Calculated properties

Compound; Symmetry; Functional; Result
CaNi₂P₂ (calcium nickel phosphide); I4/mmm, tetragonal; r2SCAN meta-GGA; "colour CIELAB (L*) 70; colour CIELAB (a*) 4; colour CIELAB (b*) -2; colour CIELAB (C*) 5"
Ba₅Zn₄Ga intermetallic; P4/mmm, tetragonal; r2SCAN meta-GGA; "reflectance (450 nm) 66 %; reflectance (550 nm) 63 %; reflectance (633 nm) 57 %; reflectance (650 nm) 56 %"
H2BOF3·H2O; P21/c; HSE06 hybrid DFT; "theoretical least direct gap 9.64 eV; theoretical band gap with spin-orbit coupling 9.58 eV"
Ca₂MnIr₄Ga₃ intermetallic; P4̄m2, tetragonal; r2SCAN meta-GGA; "electrons per atom (filled shells, Mn 3d) 5.5; band centre from the Fermi level (filled shells, Mn 3d) -2.70 eV; electrons per atom (filled shells, Ir 5d) 8.3; band centre from the Fermi level (filled shells, Ir 5d) -2.30 eV; electrons per atom (filled shells, Ga 4s) 1.3; band centre from the Fermi level (filled shells, Ga 4s) -6.95 eV"
MnIr₂ intermetallic; Pnma, orthorhombic; r2SCAN meta-GGA; "nearest neighbours (Ir–Ir) 2.66 Å; nearest neighbours (Mn–Ir) 2.66 Å"
AsCl₅Tl₂; I4mm, tetragonal; r2SCAN shifted to the HSE06 gap+SOC; "onset of direct absorption at 1 per μm 3.96 eV; theoretical onset above band gap 0.17 eV; onset of direct absorption at 10 per μm 4.19 eV; direct absorption at 589 nm 0.00 per μm; efficiency of an ideal solar cell 0.5 μm thick by direct absorption 0.1 %"
LaPt₃Ga₄ intermetallic; P4/mmm, tetragonal; r2SCAN meta-GGA; bulk modulus 128 GPa
MgRuB (magnesium ruthenium boride); Fddd, orthorhombic; r2SCAN meta-GGA; volume 13.0 Å³ per atom
MnNi₄ intermetallic; I4/m, tetragonal; r2SCAN meta-GGA; "log moment slope with log volume 0.57; hydrostatic bulk modulus 188 GPa"
CsAcTiS₄ (cesium actinium titanium sulfide); P2₁/m, monoclinic; r2SCAN+rVV10; "energy above hull 0.0 meV/atom; cohesive energy 5.08 eV/atom; density 4.17 g/cm³; formation energy with spin-orbit coupling -1.960 eV/atom"
Sr₄GaNbO₈ (strontium gallium niobium oxide); P2₁/c, monoclinic; r2SCAN meta-GGA; formation energy -2.99 eV per atom
Sr₃Pd₂Cu₂Ge₄ (strontium palladium copper germanide); Immm, orthorhombic; r2SCAN meta-GGA; "elastic constant (C44) 37.0 GPa; elastic constant (C55) 36.9 GPa; elastic constant (C66) 27.5 GPa"
DyPtSb (dysprosium platinum antimonide); F4̄3m, cubic; r2SCAN meta-GGA; "electron density of states mass 0.059 m_e; effective density of conduction states at 300 K 3.6e+17 per cm³; distance to the next conduction band 1.15 eV; hole mass 0.23 m_e; hole density of states mass 0.78 m_e; effective density of valence states at 300 K 1.7e+19 per cm³"
Cu₃Ag intermetallic; C2/m, monoclinic; r2SCAN meta-GGA; "states at the Fermi level per eV per atom of its element (Cu 3d) 0.094; states at the Fermi level per eV per atom of its element (Ag 4d) 0.052"
OsOF3; Cmcm; r2SCAN+rVV10; "hole mass (along c) 0.38 m_e; hole mass (along b) 2.5 m_e"
AsC₂InNb₄; P6̄m2, hexagonal; r2SCAN meta-GGA; "absorption of a small sphere in water (400 to 700 nm) 11 μm²/μm³; absorption of a small sphere in water (700 to 1350 nm) 5.8 μm²/μm³"
Sr₂Pd₄Sn₃Si (strontium palladium tin silicide); P4̄m2, tetragonal; r2SCAN meta-GGA; "states at the Fermi level per eV per atom of its element (Sr 4d) 0.43; states at the Fermi level per eV per atom of its element (Pd 4d) 0.25; states at the Fermi level per eV per atom of its element (Sn 5s) 0.053; states at the Fermi level per eV per atom of its element (Sn 5p) 0.55; states at the Fermi level per eV per atom of its element (Si 3p) 0.44"
ZnMnGa4Se8; P-4; r2SCAN+rVV10; "bulk over shear modulus 1.77; longitudinal sound speed 3.92 km/s; transverse sound speed 2.23 km/s; mean sound speed 2.48 km/s; Debye temperature 255 K; minimum lattice thermal conductivity 0.56 W/(m K)"
C₈H₄N₄S₂; P2₁/c, monoclinic; r2SCAN+SOC; r2SCAN gap with the coupling 1.97 eV
Li₂MnBr₆ (lithium manganese bromide); R3̄, rhombohedral; r2SCAN+U+rVV10; mean electron effective mass 1.90 electron masses
PdBr₃ (palladium bromide); C2/c, monoclinic; r2SCAN+rVV10; "hole mass (along [10−1]) 2.5 m_e; hole mass (along b) 3.5 m_e; hole mass (at 24° from the normal to the bc plane) 6.0 m_e"
YOF; Pnma; r2SCAN meta-GGA; mean electron effective mass 3.10 electron masses
C₁₈H₃₂N₈O₂; P1̄, triclinic; r2SCAN+rVV10; "energy above hull 167 meV/atom; cohesive energy 4.45 eV/atom; density 1.31 g/cm³"
O₇P₂Sn; P1̄, triclinic; r2SCAN shifted to the HSE06 gap; "refractive index at 589 nm (at 29° from c) 1.59; refractive index at 589 nm (at 49° from a) 1.60; refractive index at 589 nm (at 41° from a) 1.61"